Simulation summary

La3Cu4Ga4 (Immm); r2SCAN meta-GGA; ε″ (interband, 0.5 eV) 81; ε″ (interband, 0.75 eV) 55; ε″ (interband, 1 eV) 39; ε″ (interband, 1.25 eV) 25; ε″ (interband, 1.5 eV) 18; ε″ (interband, 2 eV) 11
La5YP6 (C2/m); r2SCAN+rVV10; ε″ (interband, 3 eV) 7.9; ε″ (interband, 5 eV) 7.6
Hf3Ru4P4 (Immm); r2SCAN meta-GGA; ε″ (interband, 0.5 eV) 50; ε″ (interband, 0.75 eV) 27; ε″ (interband, 1 eV) 23; ε″ (interband, 1.25 eV) 24; ε″ (interband, 1.5 eV) 24; ε″ (interband, 2 eV) 20
La2Pt4InSn (P-3m1); r2SCAN meta-GGA; ε″ (interband, 3 eV) 11; ε″ (interband, 5 eV) 8.6
LaSc4Ag5 (P4/mmm); r2SCAN meta-GGA; ε″ (interband, 3 eV) 8.0; ε″ (interband, 5 eV) 5.6
Sc5Cu2Bi (I4/mcm); r2SCAN meta-GGA; ε″ (interband, 0.5 eV) 58; ε″ (interband, 0.75 eV) 50; ε″ (interband, 1 eV) 36; ε″ (interband, 1.25 eV) 24; ε″ (interband, 1.5 eV) 18; ε″ (interband, 2 eV) 11
NbMoIr2 (P4/mmm); r2SCAN meta-GGA; ε″ (interband, 3 eV) 29; ε″ (interband, 5 eV) 14
CaCoGe2 (Cmcm); r2SCAN meta-GGA; ε″ (interband, 3 eV) 13; ε″ (interband, 5 eV) 9.3